formula	system	functional	remark	result
a-SiO₂ with a surface OH coverage of 4.1 per nm²	reaction OH* + Si(OH)(OtBu)3 → C12H27O4Si* + H2O (Si(OH)(OtBu)3 = tris(tert-butoxy)(hydroxy)silane) at a full inhibitor layer of (dimethylamino)trimethylsilane (bound by SiMe3(NMe2) + H* → SiC3H9* + C2H7N; 2.8 per nm²), 1.45 nm² supercell	r2SCAN+rVV10	one patch of a glass that a learned potential made; the slab has a lower form	Bader charge of the reacting Si atom at the transition state 3.33 e; Bader charge of the reacting H atom at the transition state 0.66 e
bare (111) face of copper	reaction Si2Cl6 → Si2Cl5* + Cl* at a full inhibitor layer of aniline (bound by aniline → C6H6N* + ½ H2; 5.4 per nm²), less one molecule per cell,, 1.48 nm² supercell	r2SCAN+rVV10	an unconfirmed saddle; the inhibitors move aside, over an unknown barrier	Bader charge of the reacting Si atom at the transition state 2.08 e; Bader charge of the reacting Cl atom at the transition state -0.65 e